When B2 NiAl (Pm$\bar{3}$m, No. 221) is calculated with r2SCAN, the bulk modulus is 178 GPa. Experimentally, it has a bulk modulus of 166 GPa. We ran r2SCAN on a Ni$_4$AlGe$_3$(11$\bar{2}$3) slab (R3, No. 146) (no spin) and found that its surface energy per unit area is 0.88 J/m^2.